Relaxed structures from a DFT study of P substituting for Al at the coincidence interface of Al3Sc(111) with Si-terminated 3C-SiC(111)

They can include metastable forms and reference structures, such as a clean host or a free molecule. Learned potentials proposed many of the starting structures, and made any amorphous part.

A periodic cell (Al71C52PSc24Si52), relaxed in r2SCAN with the first 42 atoms held:
200
Lattice="11.5584 0 0 -5.7792 10.0099 0 -5.7792 3.3366 24.418" pbc="T T T"
Si -1.353 5.386 20.948
Si -3.546 7.731 20.938
Si -0.467 8.432 20.938
Si -5.741 10.021 20.948
Si -2.613 10.748 20.938
Si 0.468 11.504 20.948
Si 0.934 3.042 20.951
Si 4.047 3.822 20.981
Si -4.425 4.646 20.951
Si 1.764 6.127 20.981
Si -6.657 6.952 20.981
Si 2.645 9.213 20.951
Si -7.988 12.307 20.989
C -3.136 5.917 21.523
C -0.034 6.62 21.521
C -5.331 8.262 21.521
C -2.209 8.97 21.458
C 0.899 9.693 21.523
C -4.389 11.3 21.523
C -1.26 12.028 21.521
C -0.912 3.6 21.637
C 2.263 4.311 21.634
C -6.189 5.163 21.634
C 3.079 7.427 21.634
C -7.508 10.533 21.637
C -9.764 12.778 21.637
Sc -5.177 3.928 23.545
Al -2.055 3.921 23.535
Sc 0.688 4.052 23.545
Al -0.542 6.639 23.52
Al -5.061 8.692 23.52
Sc -7.916 8.92 23.545
Al -6.658 11.362 23.535
Al -9.471 11.628 23.535
Al -1.023 11.58 23.52
Al 3.391 4.073 23.639
Al -6.547 6.259 23.639
Al -3.393 6.317 23.55
Al 2.309 6.569 23.639
Al 0.681 9.271 23.55
Al -3.914 11.323 23.55
Sc -2.209 8.97 23.655
Al -0.741 6.452 1.446
Al -0.728 1.43 1.523
Al 2.16 1.427 1.464
Al 5.051 1.501 1.454
Al 7.87 1.483 1.52
Sc 0.743 3.896 1.465
Al -2.166 4.019 1.518
Al 3.638 3.981 1.526
Sc 6.522 4.061 1.465
Al 2.118 6.437 1.522
Al -3.611 6.528 1.458
Al 5.003 6.529 1.521
Al -5.114 8.996 1.457
Sc -2.193 8.986 1.495
Al 0.642 8.996 1.457
Sc 3.491 8.988 1.465
Al 0.722 2.307 3.849
Sc 3.611 2.314 3.833
Sc 9.377 2.325 3.81
Al -0.726 4.82 3.848
Al 7.936 4.843 3.841
Al -2.182 7.334 3.849
Sc 0.696 7.329 3.813
Sc 6.488 7.348 3.836
Al 6.489 2.337 3.858
Al 2.169 4.818 3.866
Al 5.041 4.846 3.869
Al 3.584 7.33 3.872
Al -3.631 9.837 3.86
Al -0.729 9.841 3.851
Al 2.139 9.835 3.855
Al 5.03 9.83 3.865
Al -0.717 3.188 6.172
Al 2.174 3.183 6.226
Al 5.061 3.168 6.236
Al 7.936 3.167 6.176
Sc -2.195 5.698 6.201
Al 0.715 5.68 6.202
Al 6.48 5.679 6.223
Al -3.624 8.192 6.227
Al -0.722 8.176 6.207
Al 2.164 8.172 6.222
Al 5.053 8.19 6.236
Al -2.155 10.675 6.227
Al 3.619 10.688 6.193
Sc 3.604 5.677 6.278
Sc -5.037 10.696 6.255
Sc 0.724 10.663 6.251
Al -2.203 4.019 8.417
Al -0.741 6.555 8.489
Al 5.106 1.478 8.639
Al 7.987 1.497 8.555
Al -0.669 1.587 8.562
Al 2.232 1.561 8.645
Al 3.63 4.002 8.637
Sc 6.507 3.979 8.587
Sc 0.688 4.089 8.593
Al -3.687 6.543 8.627
Al 2.155 6.514 8.642
Al 5.055 6.527 8.64
Sc -2.154 9.004 8.588
Sc 3.672 9.045 8.584
Al -5.035 9.073 8.639
Al 0.764 8.994 8.659
Sc -2.083 2.563 10.752
Al -2.37 7.346 10.949
Al -6.438 10.07 10.948
Al 6.652 2.236 10.957
Al 0.846 2.455 10.98
Al -3.807 4.887 11.026
Al 2.271 4.877 10.961
Al 4.994 4.891 10.969
Sc 0.575 7.146 10.985
Al 3.593 7.333 10.967
Al -0.639 9.708 10.972
Al 2.311 9.832 11.009
Al -3.564 9.997 10.959
Sc 3.825 2.302 11.072
Sc -5.162 7.518 11.057
P -1.28 5.136 11.224
Si -2.24 2.257 13.421
Si 0.856 3.002 13.447
Si 3.987 3.861 13.44
Si 1.794 6.107 13.421
Si 4.86 6.883 13.424
Si -3.48 7.624 13.426
Si -0.452 8.515 13.416
Si 2.635 9.238 13.447
Si -5.826 9.952 13.436
Si -2.748 10.703 13.422
Si 0.429 11.568 13.438
Si -4.41 4.589 13.455
Si -1.313 5.31 13.504
C 4.393 2.026 13.986
C 0.006 6.662 13.995
C -5.315 8.145 13.985
C 7.538 2.799 14.108
C -0.881 3.552 14.11
C 2.208 4.322 14.06
C 5.335 5.107 14.062
C -3.07 5.856 14.1
C 3.098 7.413 14.053
C -2.225 8.953 14.063
C 0.867 9.767 14.073
C -7.577 10.471 14.106
C -4.488 11.223 14.078
Si 0.012 6.665 15.936
Si -5.322 8.163 15.93
Si -1.362 12.04 15.932
Si -4.008 2.791 15.974
Si -0.89 3.56 15.977
Si 2.213 4.34 15.958
Si 5.331 5.101 15.961
Si -3.098 5.865 15.977
Si 3.118 7.416 15.954
Si -2.222 8.957 15.954
Si 0.887 9.749 15.96
Si -7.559 10.491 15.972
Si -4.467 11.253 15.962
C -1.766 7.164 16.549
C 1.343 7.941 16.549
C -4.004 9.459 16.544
C -0.896 10.252 16.543
C 2.652 2.543 16.552
C 5.759 3.303 16.559
C -2.67 4.071 16.583
C 0.444 4.868 16.562
C 3.555 5.62 16.566
C -4.888 6.378 16.558
C -7.095 8.687 16.555
C 2.228 11.009 16.581
C -6.228 11.781 16.582
Si -1.774 7.168 18.445
Si -3.993 9.477 18.442
Si -0.883 10.245 18.442
Si 2.674 2.547 18.455
Si 5.775 3.3 18.457
Si -2.666 4.077 18.467
Si 0.44 4.87 18.458
Si 3.561 5.626 18.466
Si -4.888 6.397 18.458
Si 1.34 7.934 18.454
Si -7.088 8.705 18.455
Si 2.236 11.015 18.464
Si -6.222 11.79 18.465
C -3.559 7.679 19.034
C -0.43 8.444 19.033
C -2.656 10.769 19.032
C 0.886 3.08 19.063
C 4.009 3.834 19.079
C -4.452 4.581 19.064
C -1.346 5.364 19.054
C 1.787 6.137 19.079
C -6.666 6.91 19.08
C 2.698 9.218 19.062
C -5.768 10.008 19.053
C 0.466 11.518 19.053
C -7.995 12.299 19.092

A periodic cell (Al71C52PSc24Si52), relaxed in r2SCAN with the first 42 atoms held:
200
Lattice="11.5584 0 0 -5.7792 10.0099 0 -5.7792 3.3366 24.418" pbc="T T T"
Si -1.353 5.386 20.948
Si -3.546 7.731 20.938
Si -0.467 8.432 20.938
Si -5.741 10.021 20.948
Si -2.613 10.748 20.938
Si 0.468 11.504 20.948
Si 0.934 3.042 20.951
Si 4.047 3.822 20.981
Si -4.425 4.646 20.951
Si 1.764 6.127 20.981
Si -6.657 6.952 20.981
Si 2.645 9.213 20.951
Si -7.988 12.307 20.989
C -3.136 5.917 21.523
C -0.034 6.62 21.521
C -5.331 8.262 21.521
C -2.209 8.97 21.458
C 0.899 9.693 21.523
C -4.389 11.3 21.523
C -1.26 12.028 21.521
C -0.912 3.6 21.637
C 2.263 4.311 21.634
C -6.189 5.163 21.634
C 3.079 7.427 21.634
C -7.508 10.533 21.637
C -9.764 12.778 21.637
Sc -5.177 3.928 23.545
Al -2.055 3.921 23.535
Sc 0.688 4.052 23.545
Al -0.542 6.639 23.52
Al -5.061 8.692 23.52
Sc -7.916 8.92 23.545
Al -6.658 11.362 23.535
Al -9.471 11.628 23.535
Al -1.023 11.58 23.52
Al 3.391 4.073 23.639
Al -6.547 6.259 23.639
Al -3.393 6.317 23.55
Al 2.309 6.569 23.639
Al 0.681 9.271 23.55
Al -3.914 11.323 23.55
Sc -2.209 8.97 23.655
Al -5.12 8.964 1.448
Al -0.737 1.403 1.517
Al 2.155 1.399 1.454
Al 5.051 1.468 1.452
Al 7.861 1.452 1.521
Sc 0.736 3.871 1.467
Al 3.631 3.948 1.516
Al -2.171 3.99 1.522
Sc 6.518 4.028 1.463
Al -0.749 6.423 1.451
Al 2.109 6.409 1.522
Al -3.61 6.492 1.46
Al 4.996 6.495 1.52
Sc -2.2 8.955 1.494
Al 0.637 8.964 1.462
Sc 3.485 8.958 1.465
Al 0.706 2.252 3.842
Sc 3.6 2.256 3.818
Sc 9.368 2.267 3.813
Al 7.93 4.781 3.847
Sc 0.683 7.265 3.827
Sc 6.48 7.286 3.818
Al -3.639 9.774 3.844
Al -0.735 9.779 3.847
Al 2.122 9.776 3.844
Al 5.02 9.769 3.85
Al 6.482 2.281 3.858
Al -0.738 4.761 3.863
Al 2.153 4.76 3.867
Al 5.036 4.782 3.863
Al -2.19 7.262 3.852
Al 3.571 7.266 3.866
Al -0.735 3.096 6.189
Al 2.146 3.098 6.207
Al 5.035 3.079 6.223
Al 7.928 3.081 6.188
Sc -2.198 5.602 6.244
Al 0.699 5.593 6.248
Al 6.474 5.578 6.212
Al -3.63 8.088 6.207
Al -0.736 8.089 6.212
Al 2.154 8.088 6.216
Al 5.045 8.086 6.214
Sc -5.05 10.585 6.199
Al -2.175 10.605 6.213
Sc 0.704 10.581 6.239
Al 3.602 10.596 6.185
Sc 3.589 5.588 6.266
Al -0.708 1.405 8.464
Al 7.955 1.388 8.549
Al -2.188 3.917 8.533
Al 2.186 1.411 8.562
Al 5.058 1.396 8.618
Al 3.582 3.907 8.621
Sc 6.476 3.869 8.576
Al -3.651 6.407 8.628
Al -0.744 6.43 8.616
Al 2.136 6.426 8.627
Al 5.05 6.405 8.615
Al -5.044 8.921 8.578
Sc -2.171 8.921 8.554
Al 0.734 8.908 8.631
Sc 3.65 8.921 8.573
Sc 0.686 3.913 8.657
Sc -2.01 2.264 10.74
Al -0.675 9.726 10.946
Al -6.394 9.831 10.907
Al -3.57 9.812 10.937
Al 6.582 2.135 10.969
Sc 3.558 2.276 10.969
Al -3.714 4.648 11.006
Al 4.995 4.718 10.957
Al -0.914 4.885 10.981
Al 2.182 4.908 10.99
Sc -5.093 7.296 10.976
Al -2.276 7.308 10.954
Sc 0.672 7.259 11.012
Al 3.666 7.274 10.971
Al 2.291 9.749 10.986
P 0.749 2.82 11.248
Si -2.237 2.316 13.421
Si 4.004 3.866 13.429
Si -4.404 4.633 13.449
Si 1.803 6.156 13.44
Si 4.871 6.928 13.425
Si -3.491 7.675 13.421
Si -0.443 8.555 13.422
Si -5.839 10.005 13.421
Si -2.734 10.749 13.409
Si 0.851 3.08 13.508
Si -1.294 5.38 13.462
Si 2.64 9.276 13.451
Si 0.449 11.602 13.45
C 4.413 2.052 14.01
C 0.02 6.714 14.016
C -5.317 8.198 14.003
C 7.553 2.849 14.109
C -0.879 3.602 14.119
C 2.22 4.358 14.06
C 5.338 5.14 14.051
C -3.066 5.903 14.08
C 3.11 7.451 14.062
C -2.223 8.992 14.054
C 0.876 9.804 14.081
C -7.577 10.513 14.109
C -4.489 11.284 14.053
Si 0.019 6.698 15.944
Si -5.321 8.196 15.933
Si -2.218 8.986 15.949
Si -1.352 12.062 15.939
Si -3.999 2.825 15.975
Si -0.89 3.599 15.983
Si 2.224 4.37 15.964
Si 5.336 5.126 15.955
Si -3.09 5.897 15.966
Si 3.125 7.446 15.961
Si 0.894 9.776 15.966
Si -7.555 10.521 15.973
Si -4.464 11.285 15.955
C -1.764 7.191 16.547
C -4 9.491 16.539
C -0.891 10.272 16.548
C 2.657 2.568 16.553
C 5.766 3.328 16.561
C -2.666 4.104 16.584
C 0.452 4.897 16.565
C 3.562 5.645 16.568
C -4.883 6.403 16.552
C 1.351 7.968 16.558
C -7.092 8.715 16.563
C 2.232 11.039 16.582
C -6.225 11.81 16.58
Si -1.772 7.184 18.444
Si -3.99 9.495 18.44
Si -0.88 10.257 18.444
Si 2.676 2.562 18.456
Si 5.779 3.316 18.458
Si -2.663 4.096 18.467
Si 0.444 4.887 18.461
Si 3.566 5.641 18.468
Si -4.885 6.412 18.454
Si 1.345 7.95 18.458
Si -7.086 8.722 18.458
Si 2.239 11.032 18.465
Si -6.219 11.807 18.465
C -3.558 7.693 19.032
C -0.428 8.456 19.034
C -2.654 10.783 19.034
C 0.888 3.093 19.064
C 4.012 3.846 19.079
C -4.449 4.595 19.064
C -1.343 5.378 19.054
C 1.791 6.15 19.081
C -6.663 6.923 19.08
C 2.7 9.233 19.065
C -5.765 10.023 19.053
C 0.468 11.53 19.054
C -7.992 12.314 19.092

A periodic cell (Al71C52PSc24Si52), relaxed in r2SCAN with the first 42 atoms held:
200
Lattice="11.5584 0 0 -5.7792 10.0099 0 -5.7792 3.3366 24.418" pbc="T T T"
Si -1.353 5.386 20.948
Si -3.546 7.731 20.938
Si -0.467 8.432 20.938
Si -5.741 10.021 20.948
Si -2.613 10.748 20.938
Si 0.468 11.504 20.948
Si 0.934 3.042 20.951
Si 4.047 3.822 20.981
Si -4.425 4.646 20.951
Si 1.764 6.127 20.981
Si -6.657 6.952 20.981
Si 2.645 9.213 20.951
Si -7.988 12.307 20.989
C -3.136 5.917 21.523
C -0.034 6.62 21.521
C -5.331 8.262 21.521
C -2.209 8.97 21.458
C 0.899 9.693 21.523
C -4.389 11.3 21.523
C -1.26 12.028 21.521
C -0.912 3.6 21.637
C 2.263 4.311 21.634
C -6.189 5.163 21.634
C 3.079 7.427 21.634
C -7.508 10.533 21.637
C -9.764 12.778 21.637
Sc -5.177 3.928 23.545
Al -2.055 3.921 23.535
Sc 0.688 4.052 23.545
Al -0.542 6.639 23.52
Al -5.061 8.692 23.52
Sc -7.916 8.92 23.545
Al -6.658 11.362 23.535
Al -9.471 11.628 23.535
Al -1.023 11.58 23.52
Al 3.391 4.073 23.639
Al -6.547 6.259 23.639
Al -3.393 6.317 23.55
Al 2.309 6.569 23.639
Al 0.681 9.271 23.55
Al -3.914 11.323 23.55
Sc -2.209 8.97 23.655
Al -0.741 1.408 1.52
Al 2.152 1.406 1.458
Al 5.039 1.477 1.452
Al 7.856 1.459 1.521
Sc 0.727 3.876 1.467
Al -2.177 3.999 1.527
Al 3.624 3.96 1.524
Sc 6.511 4.037 1.47
Al -0.757 6.429 1.459
Al 2.103 6.414 1.527
Al -3.617 6.499 1.47
Al 4.99 6.501 1.528
Al -5.125 8.968 1.453
Sc -2.207 8.96 1.497
Al 0.628 8.969 1.466
Sc 3.479 8.962 1.467
Al 0.701 2.266 3.842
Sc 3.587 2.272 3.83
Sc 9.353 2.278 3.811
Sc 0.668 7.281 3.834
Sc 6.47 7.3 3.838
Al 2.112 9.785 3.849
Al 6.461 2.292 3.854
Al -0.759 4.78 3.874
Al 2.139 4.776 3.874
Al 5.024 4.8 3.877
Al 7.923 4.802 3.866
Al -2.205 7.267 3.878
Al 3.56 7.281 3.876
Al -3.649 9.789 3.859
Al -0.76 9.789 3.858
Al 5.006 9.781 3.86
Al -0.746 3.081 6.147
Al 2.139 3.134 6.233
Al 5.02 3.117 6.243
Al 7.898 3.064 6.151
Al 0.676 5.626 6.233
Al 6.461 5.614 6.232
Al -3.647 8.122 6.233
Al -0.771 8.109 6.227
Al 2.129 8.104 6.226
Al 5.036 8.116 6.231
Sc -5.061 10.629 6.236
Al -2.195 10.635 6.228
Sc 0.674 10.596 6.236
Al 3.582 10.601 6.169
Sc -2.222 5.572 6.35
Sc 3.576 5.622 6.28
P -2.211 3.869 8.389
Al 7.896 1.342 8.486
Al -0.717 1.417 8.47
Al 2.157 1.519 8.64
Al 5.035 1.451 8.624
Sc 6.575 3.904 8.57
Sc 0.535 4.009 8.568
Al 3.581 3.959 8.64
Al 5.032 6.448 8.648
Al 2.125 6.453 8.641
Al 0.703 8.916 8.644
Al -5.073 8.992 8.631
Sc -2.208 8.981 8.579
Sc 3.631 8.961 8.578
Al -3.707 6.521 8.679
Al -0.778 6.521 8.652
Sc -2.207 2.414 10.545
Al 6.561 2.176 10.937
Al -6.468 9.998 10.938
Sc 3.686 2.298 11.043
Al 0.653 2.467 10.996
Al 2.141 4.838 10.961
Al 4.989 4.796 10.964
Al -0.946 4.862 10.977
Al -2.325 7.321 10.978
Al 3.594 7.267 10.979
Al -0.688 9.733 10.959
Al 2.272 9.776 10.998
Al -3.608 9.934 10.966
Al -3.778 4.771 11.056
Sc 0.626 7.226 11.052
Sc -5.152 7.438 11.06
Si -2.215 2.31 13.345
Si 0.883 3.039 13.447
Si 4.009 3.88 13.436
Si 1.816 6.146 13.442
Si 4.867 6.911 13.442
Si -3.47 7.656 13.431
Si -0.438 8.554 13.429
Si 2.647 9.267 13.447
Si -5.81 9.974 13.434
Si -2.731 10.732 13.423
Si 0.449 11.599 13.439
Si -4.404 4.628 13.465
Si -1.272 5.376 13.453
C 4.412 2.051 13.996
C 0.035 6.714 14.01
C -5.304 8.171 13.996
C 7.563 2.836 14.087
C -0.865 3.585 14.085
C 2.23 4.354 14.06
C 5.345 5.135 14.068
C -3.049 5.892 14.086
C 3.115 7.447 14.067
C -2.213 8.982 14.063
C 0.882 9.803 14.077
C -7.562 10.511 14.079
C -4.472 11.25 14.074
Si 0.028 6.693 15.941
Si -5.312 8.184 15.935
Si -1.349 12.06 15.934
Si -3.989 2.815 15.959
Si -0.881 3.587 15.958
Si 2.227 4.364 15.96
Si 5.341 5.121 15.963
Si -3.079 5.887 15.968
Si 3.13 7.442 15.964
Si -2.212 8.979 15.956
Si 0.899 9.774 15.963
Si -7.546 10.52 15.954
Si -4.456 11.275 15.96
C -1.754 7.185 16.549
C -3.994 9.479 16.544
C -0.886 10.27 16.546
C 2.662 2.563 16.552
C 5.774 3.32 16.555
C -2.657 4.093 16.575
C 0.454 4.89 16.556
C 3.566 5.641 16.571
C -4.875 6.396 16.555
C 1.356 7.965 16.558
C -7.084 8.713 16.554
C 2.241 11.033 16.574
C -6.218 11.804 16.573
Si -1.767 7.18 18.445
Si -3.987 9.489 18.443
Si -0.876 10.256 18.443
Si 2.68 2.559 18.454
Si 5.785 3.311 18.455
Si -2.658 4.089 18.461
Si 0.446 4.882 18.455
Si 3.568 5.638 18.468
Si -4.88 6.408 18.456
Si 1.348 7.948 18.457
Si -7.081 8.721 18.454
Si 2.245 11.029 18.46
Si -6.217 11.804 18.46
C -3.553 7.689 19.034
C -0.425 8.454 19.034
C -2.651 10.78 19.033
C 0.891 3.09 19.062
C 4.016 3.844 19.079
C -4.445 4.591 19.062
C -1.34 5.374 19.052
C 1.792 6.147 19.079
C -6.66 6.922 19.079
C 2.704 9.23 19.063
C -5.762 10.021 19.052
C 0.473 11.527 19.052
C -7.989 12.31 19.09

A periodic cell (Al71C52PSc24Si52), relaxed in r2SCAN with the first 42 atoms held:
200
Lattice="11.5584 0 0 -5.7792 10.0099 0 -5.7792 3.3366 24.418" pbc="T T T"
Si -1.353 5.386 20.948
Si -3.546 7.731 20.938
Si -0.467 8.432 20.938
Si -5.741 10.021 20.948
Si -2.613 10.748 20.938
Si 0.468 11.504 20.948
Si 0.934 3.042 20.951
Si 4.047 3.822 20.981
Si -4.425 4.646 20.951
Si 1.764 6.127 20.981
Si -6.657 6.952 20.981
Si 2.645 9.213 20.951
Si -7.988 12.307 20.989
C -3.136 5.917 21.523
C -0.034 6.62 21.521
C -5.331 8.262 21.521
C -2.209 8.97 21.458
C 0.899 9.693 21.523
C -4.389 11.3 21.523
C -1.26 12.028 21.521
C -0.912 3.6 21.637
C 2.263 4.311 21.634
C -6.189 5.163 21.634
C 3.079 7.427 21.634
C -7.508 10.533 21.637
C -9.764 12.778 21.637
Sc -5.177 3.928 23.545
Al -2.055 3.921 23.535
Sc 0.688 4.052 23.545
Al -0.542 6.639 23.52
Al -5.061 8.692 23.52
Sc -7.916 8.92 23.545
Al -6.658 11.362 23.535
Al -9.471 11.628 23.535
Al -1.023 11.58 23.52
Al 3.391 4.073 23.639
Al -6.547 6.259 23.639
Al -3.393 6.317 23.55
Al 2.309 6.569 23.639
Al 0.681 9.271 23.55
Al -3.914 11.323 23.55
Sc -2.209 8.97 23.655
Al -0.73 6.426 1.449
Al -0.717 1.407 1.521
Al 2.173 1.401 1.46
Al 5.066 1.472 1.456
Al 7.881 1.457 1.525
Sc 0.755 3.872 1.464
Al -2.152 3.994 1.522
Al 3.65 3.95 1.517
Sc 6.535 4.035 1.462
Al 2.126 6.414 1.522
Al -3.594 6.499 1.457
Al 5.016 6.503 1.515
Al -5.102 8.973 1.452
Sc -2.182 8.958 1.497
Al 0.654 8.971 1.462
Sc 3.503 8.963 1.464
Al 0.743 2.258 3.846
Sc 3.637 2.264 3.83
Sc 9.401 2.277 3.821
Al 7.969 4.793 3.842
Sc 0.717 7.276 3.827
Sc 6.516 7.297 3.821
Al 2.162 9.786 3.85
Al 6.516 2.286 3.857
Al -0.7 4.767 3.857
Al 2.187 4.767 3.857
Al 5.073 4.79 3.855
Al -2.155 7.273 3.851
Al 3.606 7.28 3.856
Al -3.603 9.785 3.854
Al -0.706 9.786 3.853
Al 5.06 9.783 3.852
Al -0.678 3.108 6.193
Al 2.2 3.111 6.205
Al 5.097 3.098 6.225
Al 7.973 3.1 6.192
Sc -2.137 5.613 6.233
Al 0.756 5.606 6.229
Sc 3.639 5.607 6.231
Al 6.53 5.593 6.21
Al -3.578 8.1 6.22
Al -0.683 8.097 6.219
Al 2.208 8.094 6.22
Al 5.097 8.116 6.196
Sc -4.989 10.61 6.245
Al -2.12 10.615 6.228
Sc 0.757 10.585 6.241
Al 3.662 10.597 6.186
Al -0.606 1.443 8.531
Al 8.037 1.367 8.513
Al -2.126 3.932 8.528
Al 5.135 6.44 8.526
Al 5.136 1.39 8.635
Al 3.665 3.93 8.569
Sc 6.549 3.868 8.592
Sc 0.777 3.974 8.591
Al -3.564 6.417 8.622
Al -0.686 6.429 8.622
Al 2.241 6.423 8.63
Al -4.956 8.936 8.624
Sc -2.109 8.93 8.559
Al 0.806 8.887 8.648
Sc 3.737 8.924 8.575
Al 2.272 1.47 8.663
P 5.042 4.878 10.524
Sc -2.058 2.221 10.724
Al 6.724 1.992 10.94
Al -2.217 7.245 10.944
Al -6.28 9.853 10.928
Al 0.839 2.406 11.009
Al -3.633 4.62 11.011
Al -0.826 4.77 10.953
Sc 0.759 7.148 11.015
Sc -5.061 7.181 10.985
Al 3.718 7.186 10.966
Al -0.618 9.639 10.963
Al 2.354 9.664 10.976
Al -3.472 9.879 10.966
Sc 3.897 2.354 11.07
Al 2.347 4.789 11.059
Si -2.263 2.32 13.416
Si 3.905 3.887 13.431
Si -4.432 4.64 13.426
Si 4.831 6.941 13.418
Si -3.514 7.669 13.427
Si -0.457 8.54 13.426
Si -2.755 10.733 13.422
Si 0.417 11.609 13.432
Si 0.843 3.04 13.467
Si -1.307 5.369 13.453
Si 1.784 6.141 13.469
Si 2.62 9.263 13.46
Si -5.846 9.994 13.451
C 4.376 2.053 13.985
C 5.296 5.135 14.007
C -0.001 6.707 14.02
C -5.339 8.19 14.017
C 7.522 2.852 14.094
C -0.9 3.59 14.107
C 2.166 4.357 14.107
C -3.083 5.896 14.077
C 3.082 7.451 14.084
C -2.237 8.979 14.058
C 0.855 9.806 14.072
C -7.596 10.513 14.101
C -4.498 11.255 14.081
Si 5.312 5.123 15.927
Si 0 6.691 15.95
Si -5.336 8.191 15.939
Si -1.372 12.063 15.927
Si -4.019 2.825 15.963
Si -0.903 3.594 15.976
Si 2.194 4.365 15.983
Si -3.105 5.891 15.963
Si 3.106 7.445 15.97
Si -2.233 8.979 15.954
Si 0.877 9.776 15.961
Si -7.572 10.521 15.971
Si -4.475 11.276 15.966
C 5.747 3.327 16.547
C -4.901 6.395 16.545
C -4.011 9.482 16.55
C -0.906 10.272 16.543
C 2.643 2.563 16.559
C -2.682 4.098 16.579
C 0.428 4.893 16.577
C 3.546 5.642 16.569
C -1.779 7.186 16.552
C 1.332 7.967 16.561
C -7.107 8.716 16.566
C 2.216 11.039 16.577
C -6.238 11.807 16.58
Si -4.896 6.407 18.45
Si -1.783 7.181 18.446
Si -3.998 9.49 18.444
Si -0.889 10.258 18.442
Si 2.67 2.558 18.458
Si 5.768 3.315 18.45
Si -2.673 4.093 18.464
Si 0.43 4.885 18.466
Si 3.558 5.639 18.467
Si 1.334 7.95 18.459
Si -7.095 8.722 18.459
Si 2.229 11.032 18.462
Si -6.228 11.806 18.464
C -3.567 7.688 19.034
C -0.437 8.455 19.035
C -2.66 10.78 19.036
C 0.881 3.091 19.066
C 4.005 3.845 19.08
C -4.458 4.592 19.062
C -1.354 5.376 19.058
C 1.783 6.149 19.081
C -6.671 6.922 19.08
C 2.692 9.233 19.065
C -5.772 10.022 19.055
C 0.461 11.53 19.051
C -8 12.312 19.091
